HSE06 gives a two-dimensional crystal of Sn₃PbSe₄ (remark: doubtful: it includes the strain energy of another functional's geometry) a mixing enthalpy ΔH_mix with respect to SnSe and PbSe in the same 2D structure of 2.283 meV atom⁻¹.